DFT results

crystal	case	method	remark	result
dissociation of adsorbed Si2H6 into adsorbed SiH3SiH2 and H on CH2CHCH2-precovered Co/Si-terminated CoSi(100) (3.4 CH2CHCH2/nm²)	1.17 nm² cell	r2SCAN+rVV10//rev-vdW-DF2	the same calculation in rev-vdW-DF2 missed its lab check on clean surfaces' barriers; the layer rearranges into a higher form than its reference, and a lower one may exist; the slab's lower magnetic state isn't used	reverse activation barrier from the separately adsorbed products 0.03 eV; transition-state level on the energy profile, with the gas-phase reactant as zero -2.02 eV; ΔETS relative to the clean surface (gas-phase reference for both) 0.44 eV
TiBr* → Ti* + Br* on Al-terminated Al3Ti(110) with 5.7 Al(CH3)/nm² precoverage	1.4 nm² cell	rev-vdW-DF2	this method missed its lab check on clean surfaces' barriers; the layer rearranges into a lower form than its reference; an adsorbed state may be short-lived; the layer has a lower arrangement that the search missed; the barrier may be too high, as the path starts above the reactants' lowest state; the saddle has no imaginary mode on a rigid slab; counts from the reactant's rearranged layer; the top may be too high, as its layer is in a higher form than the reactant's; the search may have missed a lower arrangement of the layer	reverse activation barrier from the separately adsorbed products 0.91 eV
Si2H6* → 2 SiH3* step on the Si-terminated Mo3Si(110) surface at a precoverage of 3.7 N(CH3)2 per nm²	1.35 nm² cell	rev-vdW-DF2	this method missed its lab check on clean surfaces' barriers; the layer rearranges into a higher form than its reference, and a lower one may exist; the search may have missed a lower arrangement of the layer	reverse activation barrier from the separately adsorbed products 0.14 eV; transition-state level on the energy profile, with the gas-phase reactant as zero -1.19 eV
SiH3CH3* → SiH2CH3* + H* on Si-terminated RhSi(011) (MnP type, b < a < c) with 20.2 Rh nm⁻² preadsorbed	1.58 nm² cell	rev-vdW-DF2	this method missed its lab check on clean surfaces' barriers; the saddle has no imaginary mode on a rigid slab; the saddle is mainly another motion than the bond's breaking; further bonds break past the saddle	reverse activation barrier from the separately adsorbed products 2.10 eV; transition-state level on the energy profile, with the gas-phase reactant as zero -1.20 eV
the reaction N2H4* → NH2NH* + H* on Ru(0001) precovered with 2.9 tmm per nm²	1.02 nm² cell, tmm: trimethylenemethane	RPBE//rev-vdW-DF2	-	reverse activation barrier from the separately adsorbed products 1.27 eV; ΔETS relative to the clean surface (gas-phase reference for both) 1.44 eV
reaction NiCl2* + H* → NiCl* + HCl* on Ni/Si-terminated NiSi(111) precovered with 2.6 H per nm²	1.16 nm² cell	rev-vdW-DF2	this method missed its lab check on clean surfaces' barriers; the layer rearranges into a higher form than its reference, and a lower one may exist; the barrier may be too low, as DFT didn't follow the whole path	reverse activation barrier from the separately adsorbed products 0.20 eV
H2O* dissociation to OH* and H* on the Mo(321) surface at a Cp precoverage of 2.4 nm⁻²	1.67 nm² cell	r2SCAN+rVV10//rev-vdW-DF2	the same calculation in rev-vdW-DF2 missed its lab check on clean surfaces' barriers; the layer rearranges into a lower form than its reference; the layer has a lower arrangement that the search missed	reverse activation barrier from the separately adsorbed products 2.29 eV
N2O* → NO* + N* on acac-precovered Ir(111) (3.1 acac/nm²)	1.61 nm² cell, acac: acetylacetonate	rev-vdW-DF2	this method missed its lab check on clean surfaces' barriers; the layer rearranges into a lower form than its reference; the layer has a lower arrangement that the search missed; the barrier may be far too high, as the path may not begin at the reactant's lowest pose; the search may have missed a lower arrangement of the layer	reverse activation barrier from the separately adsorbed products 1.64 eV
the reaction Si2H6* → SiH3SiH2* + H* on Si-terminated TaSi2(10-12) precovered with 7.9 Br per nm²	1.53 nm² cell	RPBE//rev-vdW-DF2	the surface itself rearranges; an adsorbed state may be short-lived; the layer has a lower arrangement that the search missed; the saddle has no imaginary mode on a rigid slab; the layer rearranges into a higher form than its reference, and a lower one may exist; may include a further rebuilding of the surface; DFT didn't follow the whole path	reverse activation barrier from the separately adsorbed products 0.62 eV
dissociation of adsorbed SiH2I2 into adsorbed SiHI2 and adsorbed H on Ni-terminated δ-Ni2Si(100), axes ordered b < a < c, at a PF3 precoverage of 2.9 nm⁻²	1.05 nm² cell	rev-vdW-DF2	this method missed its lab check on clean surfaces' barriers; the layer rearranges into a higher form than its reference, and a lower one may exist	reverse activation barrier from the separately adsorbed products 0.35 eV; transition-state level on the energy profile, with the gas-phase reactant as zero -2.17 eV; ΔETS relative to the clean surface (gas-phase reference for both) 0.29 eV
elementary step SiH2I2(ads) → SiHI2(ads) + H(ads) on CsCl-structured RuSi(110) terminated by both Ru and Si, at a trimethylenemethane precoverage of 2.1 nm⁻²	0.97 nm² cell, tmm: trimethylenemethane	rev-vdW-DF2	this method missed its lab check on clean surfaces' barriers; the surface itself rearranges; the layer rearranges into a higher form than its reference, and a lower one may exist; the barrier may be too low, as DFT didn't follow the whole path	reverse activation barrier from the separately adsorbed products 1.13 eV; transition-state level on the energy profile, with the gas-phase reactant as zero -1.26 eV
the reaction O2* → 2 O* on Rh(111) precovered with 9.9 CO per nm²	1.01 nm² cell	RPBE//rev-vdW-DF2	-	reverse activation barrier from the separately adsorbed products 2.45 eV; ΔETS relative to the clean surface (gas-phase reference for both) 1.13 eV